Within HSE06-D3(BJ)//r2SCAN+rVV10, the ligand transfer F* + TiCl4 → Cl* + TiFCl3, which hands Cl to a top Zr atom (originally bonded to 5 F and 3 O; already with 2 Cl in place of as many F) on fluorinated monoclinic ZrO2(-111), with 18.0 F per nm² (1.33 nm² cell) (remark: not checked against measurements; other bonds change too; the starting surface has a lower form; the surface is metastable, as it has a lower form) is found to have a reactant adsorption energy before reaction (negative means binding) of -1.33 eV. Within r2SCAN meta-GGA, the (Ga_Ge–Vac_Ge) defect complex in diamond-cubic Ge (in its lowest form at each charge) is found to have a minimum principal component of the elastic dipole tensor for q = 0 (positive = expansive) of -9.6 eV, a middle principal value of the elastic dipole tensor Pij at q = 0 (positive = expands the crystal) of -5.4 eV and a largest eigenvalue of the defect force-dipole tensor at charge 0 (positive when the defect expands the lattice) of -2.0 eV. Within HSE06 hybrid DFT, W on Hf's site next to interstitial H in HfZrO4 (Pc) (net spin 1 μB at charge +2 and 2 μB at charge +1, in a metastable form at charge +2) (remark: the pair isn't bound at some charges; the host also self-traps holes; such values missed their lab check) is found to have a free-to-bound emission linewidth at 0 K (hole capture in charge state +1) of 0.55 eV. An O atom (neighbours Ga at 1.86 Å (which has 4 O), Zn at 2.06 Å (5 O), In at 2.22 Å (6 O)) in melt-quenched amorphous InGaZnO4 (quench rate 270 K/ps) (defect-free, quenched sample 7, 1 eV broadening, energy scale calibrated to ZnO's measured peak) was studied in r2SCAN with a full core hole (remark: such values missed their lab check; a learned potential made the glass), where its oxygen K-edge XAS onset (0.25 Mb cross-section threshold) equals 531.76 eV, its center of gravity of the O K-edge absorption from 528 to 548 eV equals 538.15 eV, its O K-edge XAS peak position (1st of 3 peaks) equals 534.3 eV, its energy of the 2nd of 3 maxima in the oxygen K-edge X-ray absorption spectrum equals 537.9 eV and its energy position of peak 3 of 3 in the O K-edge absorption spectrum equals 544.3 eV.